Ge2 O7 Sr3 in #139, +3% uniaxial strain along [110]
functional: r2SCAN meta-GGA
hole effective mass (harmonic mean over directions): 1.467 m₀
E_strained − E_unstrained: 8.239 meV/atom
uniaxial stress (tension positive): 7.313 GPa

Cr3 Ir4 in #139
functional: GGA-PBEsol
average volume per atom: 13.0 Å³/atom

Ge1 Ir1 Ti1 in #187
functional: GGA-PBEsol
min. optical phonon freq. at Γ (imag. as negative): 108.4 1/cm

Ga1 In9 Pb2 in #123, +1.5% biaxial strain in the (010) plane
functional: BEEF-vdW
remark: doubtful
E_strained − E_unstrained: 2.721 meV/atom